At the r2SCAN + T-matrix and Boltzmann transport level, Sb on Zn's site in ZnInGaO4 [R3m] (ordered model, charge +3, no free-carrier scattering, 1e20 defects/cm³) (remark: this method missed its lab check on dopants that give free carriers; the real, disordered material conducts heat much less well) shows a mean phonon-defect scattering rate from the mass change alone (0.5 THz) of 0.0040 ns⁻¹, a mean phonon-defect scattering rate from the mass change alone (1 THz) of 0.075 ns⁻¹, a mean phonon-defect scattering rate from the mass change alone (1.5 THz) of 0.52 ns⁻¹, a mean phonon-defect scattering rate from the mass change alone (2 THz) of 3.3 ns⁻¹, a mean phonon-defect scattering rate from the mass change alone (3 THz) of 30 ns⁻¹ and a mean phonon-defect scattering rate from the mass change alone (4 THz) of 37 ns⁻¹.